With TPSS, we obtain for ordered PdAl₀.₇₅In₁.₂₅ [No. 215] (remark: doubtful: it includes the strain energy of another functional's geometry) an enthalpy of mixing ΔH_mix from the Fm3̄m end members PdAl₂ and PdIn₂ of 57.07 meV per atom.